Ag2CuAl2(10-11) slab (R-3m), 9.9 Å thick film by DFT (PBEsol) -> work function 4.20 eV
Hf2MnRh(110) slab (P4/mmm), 4.5 Å thick film by r2SCAN meta-GGA (remark: doubtful) -> work function 4.00 eV
CaLaZnIn, (110)-oriented slab, approximately 8 Å thick, with Ba on the outermost Ca sites by DFT (PBEsol) -> work function 2.75 eV
PtPd3Te8(10-10) slab (P-3m1), 10.5 Å thick film by HSE06 hybrid DFT (remark: doubtful: this k-mesh is coarse for a metal) -> work function 4.99 eV